Simulation summary

Q: What does r²SCAN+rVV10 give for Mo5RuAgAl [Pmm2, #25]?
A: The N(E) within ~0.4 eV of E$_F$ is 0.583 states/eV per atom.

Q: What does HSEsol give for a (10-10) slab of Sc$_3$GaO [P6$_3$/mmc] (15.8 Å film)?
A: The computed band gap E$_g$ is 0.00 eV.

Task: estimate the DFT-LDA result for a (100) slab of BaAuZn$_2$Si [I4mm] (8.8 Å film).
Answer: N(E) within ~0.2 eV of E$_F$ 0.471 states/eV per atom

Q: What does r2SCAN meta-GGA give for fluorine on the oxygen site ($\mathrm{F_{O}}$) in LaLuCu$_2$O$_2$Se$_2$ [P4mm] (1 in 8)?
A: The a-axis lattice constant is 3.929 Å, the lattice parameter c is 8.766 Å, the mean dopant-site bond length (CN = 4) is 2.419 Å and the relative change in volume per atom is -0.258 %.

Task: estimate the HSE06 hybrid DFT result for a (100) slab of HgZnTe$_2$ [Pmn2$_1$] (4.4 Å film).
Answer: nearest-neighbor distance averaged over all atoms 2.633 Å, film thickness t from the outermost nuclear positions 2.815 Å and minimum interatomic distance 2.580 Å

Q: What does HSE06 hybrid DFT give for Mg$_2$Cd$_2$Zn$_4$AsTe$_7$ [Cm] (far pair) (remark: doubtful: it includes the strain energy of another functional's geometry)?
A: The binding energy E$_b$ of the defect pair (negative for attraction) is -0.076 eV.

Q: What does r²SCAN+SOC give for cadmium on the aluminum site ($\mathrm{Cd_{Al}}$) (3-fold site) in NiAl$_3$ [Pnma] (1 in 24)?
A: The N(E) within ~0.4 eV of E$_F$ is 0.282 states/eV per atom.

Task: estimate the HSE06 hybrid DFT result for Ag2CuPTe4 [I-4, #82].
Answer: computed widest DOS gap near the Fermi level E$_F$ 0.693 eV and computed energy of the lowest unoccupied state relative to the highest occupied state 0.693 eV